monoclinic HfO2, substitutional Au impurity at the Hf site, charge +2, spin 1/2, about C1 symmetry, nucleus: O with 4 Hf at 2.15 to 2.24 Å, 2.52 Å from the atom with the most spin | r²SCAN on HSE06 geometries (remark: in a test radical the isotropic part was over 25% off the all-electron value) | isotropic ¹⁷O hyperfine coupling a -7.13 MHz | axial ¹⁷O hyperfine coupling b (A∥ = a + 2b) -5.95 MHz
alpha-quartz SiO2, As–H defect pair (As_{Si}–H_{i}), charge -1, spin 1/2, about C1 symmetry, nucleus: O with 1 Si at 1.58 Å and 1 As at 1.98 Å, 1.98 Å from the atom with the most spin | DD-PBE0 on HSE06 geometries (remark: this charge is never the stable one) | isotropic ¹⁷O hyperfine coupling a -57.7 MHz | axial ¹⁷O hyperfine coupling b (A∥ = a + 2b) -7.86 MHz | quadrupole coupling eQVzz/h of ¹⁷O 3.72 MHz | net spin on the atom (in its Voronoi cell) 0.055 electrons